rhombohedral WMoS4 [No. 160]
functional: PBE+D3(BJ)
mean electron mass: 0.59 electron masses

trigonal WHfS3Te [No. 156], at 0.5 GPa
functional: AM05
density of states within about 0.2 eV of the Fermi level: 0.400 states/eV per atom